DFT results

Crystal, Case, Theory, Remark, Log10 of the uptake rate on Si3N4 over that on SiO2 (150 °C), Log10 of the uptake rate on Si3N4 over that on SiO2 (250 °C), Log10 of the uptake rate on Si3N4 over that on SiO2 (350 °C)
"amorphous Si₃N₄ surface with 4.3 NH₂ and 4.3 NH groups per nm², as against an amorphous SiO₂ surface with 4.1 OH groups per nm²", "initial uptake of HfCl4 after the inhibitor acetylacetone (enol) (100 Pa; a layer with a one-molecule gap in each cell wherever it stays), precursor at 10 Pa", transition-state theory on HSE06-D3(BJ)//r2SCAN+rVV10 (no better than guessing on published processes), "r2SCAN+rVV10 missed its lab check on sticking probabilities; first steps on ideal surfaces, not a film's selectivity; one patch of a glass that a learned potential made; the slab has a lower form; this approach missed its lab check on selectivity; uptake on Si3N4 may be too high", 0.0, 0.0, 0.0